{"formula": "Tl3Re2OBr10", "sg": "I4/mmm, no. 139", "xc": "r2SCAN+rVV10 shifted to the HSE06 gap", "long-wavelength refractive index": 2.43, "optical dielectric constant": 5.90, "refractive index n (λ = 589 nm)": 2.84, "long-wavelength refractive-index anisotropy": 0.269, "birefringence value (Δn) at λ = 589 nm": 0.605, "energy at which direct absorption first reaches 1 per micrometre [eV]": 1.47}
{"formula": "Sc3Zr3FeTe2", "sg": "P-62m", "xc": "r²SCAN", "nearest-neighbour bond length d(Sc–Fe) [Å]": 2.61, "nearest-neighbour bond length d(Zr–Te) [Å]": 2.99}
{"formula": "Co2AlSi", "sg": "P4/mmm", "xc": "r²SCAN", "absorption cross section per unit volume of a small sphere in water from 400 to 700 nm [μm²/μm³]": 13, "absorption cross section per unit volume of a small sphere in water from 700 to 1350 nm [μm²/μm³]": 12}
{"formula": "La2IrAl8", "sg": "P4/mmm, no. 123", "xc": "r²SCAN", "Fermi-level density of states [per eV per atom]": 0.30}